Simulation summary

| crystal | system | theory | remark | defect-to-DW binding energy (positive means attraction) [eV] | absolute domain-to-domain energy difference of the defect [eV] |
|---|---|---|---|---|---|
| a vacancy of O at the 180° domain wall on (010) in polar orthorhombic (Pca21) HfO2 | with the tetragonal pattern reversed and the polar layers in register, which is locally Pbca, at -2% biaxial strain across the polar axis, charge +2, defect at (0.25, 0.75, 0.25) of the non-polar parent's cell, 3-fold O site, one defect per 52 Å² of wall | PBEsol on r²SCAN+rVV10 geometries | not checked against measurements; uncorrected for its images' field, which can attract the wall | -0.004 | 0.000 |